First-principles data

| formula | symmetry | functional | remark | effective mass of electrons [m₀] |
|---|---|---|---|---|
| bismuth scandium sulfide (BiScS3) | R3c, No. 161 | r²SCAN+rVV10 | - | 0.99 |
| cesium praseodymium sulfide (CsPrS2) | R-3m, No. 166 | r²SCAN, without spin-orbit coupling, over all directions | - | 0.53 |
| titanium tin oxide (Ti2SnO6) | P42/mnm, No. 136 | HSE06 with spin-orbit coupling where it matters, over all directions | - | 1.16 |
| hafnium tin oxide (Hf3SnO8) | P2, No. 3 | HSE06 with spin-orbit coupling where it matters, over all directions | - | 1.06 |
| double perovskite neodymium magnesium titanate | - | HSE06 with spin-orbit coupling where it matters, over all directions | without spin-orbit coupling | 2.05 |
| terbium silver selenide (TbAgSe2) | I41md, No. 109 | r²SCAN | - | 0.23 |
| rubidium silver bismuth chloride | Fm-3m, No. 225 | r²SCAN, over all directions | - | 0.40 |
| yttrium bismuth sulfide (Y3BiS6) | P21/m, No. 11 | r²SCAN+rVV10, without spin-orbit coupling, over all directions | - | 1.16 |